First-principles data

r2SCAN+rVV10 run on In16BAs15 (space group I-43m) finished: elastic shear modulus = 23 GPa, modulus of elasticity in tension = 62 GPa
r2SCAN meta-GGA run on KCdP (space group P4/nmm), elements: metals finished: lowest energy change on exchanging the positions of two dissimilar atoms = 2.87 eV
r2SCAN meta-GGA run on Zr2TcFe3 (space group P63/mmc) finished: maximum magnetic moment on an individual atom = 2.58 μB, saturation magnetisation μ_0M_s = 0.00 T, magnitude of the spin polarisation of the Fermi-level density of states = 0.00 %, energy of the lowest non-ferromagnetic order relative to the ferromagnetic state = -19 meV per magnetic atom
HSE06, as a correction to r2SCAN+rVV10 run on Tl2PbMo2O8 (space group R-3m), (0001) surface (remark: the crystal distorts in a learned potential) finished: ionization potential from the HSE06 hybrid functional = 6.01 eV, HSE06 electron affinity = 1.84 eV
HSE06 hybrid DFT run on Ag8Ga7TiO16 (space group R-3m) finished: net magnetic moment μ = 0.03 Bohr magnetons per atom
r2SCAN meta-GGA run on HgSb2 (space group P-3m1) finished: ρ_calc = 8.26 g/cm^3, energy relative to competing phases = 40 meV per atom, cohesive energy (E_coh) = 1.81 eV/atom, density of states at the Fermi energy = 0.30 per eV per atom
HSE06 hybrid DFT run on PaVO5 (space group C2/c) finished: calculated smallest valence-to-conduction band separation at the same k-point = 4.47 eV
r2SCAN+U with 0 eV on Mo run on tetragonal BaMoO4, element: O, u: Mo 0 finished: E_f(V_O) at the surface = 5.13 eV
r2SCAN meta-GGA run on Zr13Zn2 (space group P-1), (001) surface finished: E_vac − E_F = 3.64 eV
r2SCAN meta-GGA run on MoRu4Al3 (space group Im-3m) finished: V/N = 13.7 Å³ per atom
r2SCAN meta-GGA run on InTi7N8 (space group Fm-3m) finished: elastic shear modulus = 168 GPa, modulus of elasticity in tension = 419 GPa
r2SCAN meta-GGA run on CuAlGeSe4 (space group I-4) finished: E_f = -0.57 eV/atom
an optimally tuned hybrid (PBE-based, with a spin-orbit correction) run on Ga2SiS (space group I-42d) finished: min. direct gap minus E_g (optimally tuned hybrid DFT) = 0.17 eV
r2SCAN+rVV10 run on Y3CdO (space group Pm-3m) finished: elongation of the Wulff shape = 1, Wulff shape flatness = 1, largest {hkl} Wulff area fraction = 38 %, weighted surface energy of the Wulff shape = 1.361 J m⁻², E_f of a 5 nm nanoparticle = -1.261 eV/atom, sphericity of the Wulff shape = 0.96
GGA-PBEsol run on Ti3Bi (space group Cmcm) finished: incompressibility = 117 GPa
r2SCAN+rVV10 run on MgCdSn2Sb4 (space group I-4) finished: ρ_calc = 5.21 g/cm^3, energy relative to competing phases = 14 meV per atom, cohesive energy (E_coh) = 2.78 eV/atom